DFT results

Formula, System, Method, Remark, Result
pristine RuAl (110) facet, "surface Al atom (bonded to 6 Ru and 3 Al, and to Co of the adsorbate; level with the adsorbate-free surface's top heavy atom; one of 2 alike) beside intact adsorbed CoCp2, coverage 1.00 per nm²", r2SCAN ΔSCF on r2SCAN+rVV10 geometries, "its lab check passed, but had no case like this; partly dissociated, with a bond stretched by over 18%; may be in another magnetic state; at best metastable, as a reacted form is lower", aluminum 2p3/2 core-electron binding energy shift (ΔCEBE) from the same level in the substrate 0.02 eV; ΔBE_initial(Al 2p3/2) vs. substrate peak 0.18 eV; final-state component of the Al 2p3/2 CLS (referenced to the substrate line) -0.16 eV
clean a-Al2O3 slab, "surface Al atom (bonded to 3 O, and to S of the adsorbate; level with the adsorbate-free surface's top heavy atom) beside reacted EtSH (split into C2H5S (on Al) and H (on O)), coverage 0.90 per nm²", HSE06 ΔSCF on r2SCAN+rVV10 geometries, "its lab check passed, but had no case like this; one small patch, and a learned potential made the glass; other products may be lower", aluminum 2p3/2 core-electron binding energy shift (ΔCEBE) from the same level in the substrate -0.67 eV
"hydroxylated α-cristobalite SiO2(101) (single silanols, 4.9 OH/nm²)", "Al atom (in C3H11AlNO3; bonded to H, O and N, and to O of the surface) of the adsorbed product of the step O-AlH2(NMe3)* + O3 → O-AlH(NMe3)(OOOH)* (earlier: AlH3(NMe3) binds at O-H and loses H as H2), coverage 0.61 per nm²", HSE06 ΔSCF on r2SCAN+rVV10 geometries, not checked against measurements; the product may have lower forms, core-level Al 2p3/2 binding-energy shift (relative to Al bonded to 3 H and N in gaseous AlH3(NMe3)) 1.56 eV
bare Rh(111), "Al atom (bonded to 3 N, and to 3 Rh of the surface) of intact adsorbed Al(NMe2)3, coverage 1.01 per nm²", PBEsol ΔSCF on r2SCAN+rVV10 geometries, not checked against measurements, "core-level Al 2p3/2 binding-energy shift (relative to Al bonded to 3 N in gaseous Al(NMe2)3, after adding the adsorbate-free surface's work function) -0.03 eV"
AlN (10-10) face with all top aluminum sites singly occupied by NH2 and all top nitrogen sites singly occupied by hydrogen, "surface Al atom (bonded to 3 N, and to F of the adsorbate; 1.8 Å below the adsorbate-free surface's top heavy atom) beside reacted WF6 (split into F5H2NW (with NH2 from the slab, on N) and F (on Al)), coverage 1.08 per nm²", r2SCAN ΔSCF on r2SCAN+rVV10 geometries, "its lab check passed, but had no case like this; other products may be lower", aluminum 2p3/2 core-electron binding energy shift (ΔCEBE) from the same level in the substrate 0.33 eV; ΔBE_initial(Al 2p3/2) vs. substrate peak -0.11 eV; final-state component of the Al 2p3/2 CLS (referenced to the substrate line) 0.44 eV
bare W(110), "Al atom (bonded to 4 W of the surface) of the adsorbed product of the step AlMe* → Al* + Me* (earlier: AlMe3 monomer dissociates at its bond to Me, then the fragment gives Me to the face), coverage 0.88 per nm²", PBEsol ΔSCF on r2SCAN+rVV10 geometries, not checked against measurements; the product may have lower forms, "core-level Al 2p3/2 binding-energy shift (relative to Al bonded to 3 C in gaseous AlMe3, after adding the adsorbate-free surface's work function) -2.57 eV"
pristine p(2×2)-reconstructed Ge(100) with buckled dimers, "Al atom (bonded to O and 2 C, and to Ge of the surface) of intact adsorbed AlMe2(OiPr), coverage 0.78 per nm²", r2SCAN ΔSCF on r2SCAN+rVV10 geometries, not checked against measurements, Al 2p3/2 binding energy shift vs. gaseous dimethylaluminum isopropoxide (reference Al bonded to O and 2 C) -1.83 eV; initial-state part of the Al 2p3/2 shift (relative to Al bonded to O and 2 C in gaseous AlMe2(OiPr)) 0.42 eV; core-hole screening contribution to the Al 2p3/2 shift relative to Al bonded to O and 2 C in gaseous dimethylaluminium isopropoxide -2.25 eV
bare (010) β-Ga2O3, "Al atom (in CH3AlCl; bonded to C and Cl, and to 2 O of the surface) of reacted AlMe2Cl (split into CH3AlCl (on Ga and O) and CH3 (on Ga)), coverage 0.73 per nm²", HSE06 ΔSCF on r2SCAN+rVV10 geometries, "not checked against measurements; the surface is metastable, as it has a lower form; other products may be lower", Al 2p3/2 binding energy shift relative to Al bonded to 2 C and Cl in gas-phase AlMe2Cl -0.42 eV
"bare Si0.5Ge0.5(100), with buckled dimers (p(2×2))", "Al atom (bonded to 2 C and Cl, and to Ge of the surface) of intact adsorbed AlMe2Cl, coverage 0.82 per nm²", PBEsol ΔSCF on r2SCAN+rVV10 geometries, "not checked against measurements; one random arrangement of the alloy; at best metastable, as a reacted form is lower", Al 2p3/2 binding energy shift relative to Al bonded to 2 C and Cl in gas-phase AlMe2Cl -2.53 eV
monoclinic HfO2(001) hydroxylated to 7.6 bridged OH groups/nm², "Al atom (in CH3AlCl; bonded to C and Cl, and to 3 O of the surface) of the adsorbed product of the step O-H* + AlMe2Cl → O-AlMeCl* + CH4, coverage 0.95 per nm²", HSE06 ΔSCF on r2SCAN+rVV10 geometries, not checked against measurements; the product may have lower forms, Al 2p3/2 binding energy shift relative to Al bonded to 2 C and Cl in gas-phase AlMe2Cl -1.87 eV
"β-Si3N4(0001):F,NH (6.0 and 6.0 nm⁻²)", "Al atom (bonded to 3 Cl, and to F of the surface) of intact adsorbed AlCl3, coverage 0.67 per nm²", r2SCAN ΔSCF on r2SCAN+rVV10 geometries, not checked against measurements, Al 2p3/2 binding energy shift relative to Al bonded to 3 Cl in gas-phase AlCl3 -1.64 eV; initial-state contribution to the aluminum 2p3/2 chemical shift from aluminum with 3 bonded chlorine neighbours in AlCl3 vapour -0.77 eV; screening contribution to the Al 2p3/2 binding energy shift with respect to Al bound to 3 Cl atoms in gaseous AlCl3 -0.87 eV
clean Ir(111), "Al atom (bonded to H and 2 C) of intact adsorbed AlHMe2, coverage 0.98 per nm²", r2SCAN ΔSCF on r2SCAN+rVV10 geometries, "not checked against measurements; at best metastable, as a reacted form is lower; a charge-transfer final state, so the main line may lie higher", "core-level Al 2p3/2 binding-energy shift (relative to Al bonded to H and 2 C in gaseous AlHMe2, after adding the adsorbate-free surface's work function) -0.96 eV; final-state (screening) part of the Al 2p3/2 shift (relative to Al bonded to H and 2 C in gaseous AlHMe2, after adding the adsorbate-free surface's work function) -2.37 eV"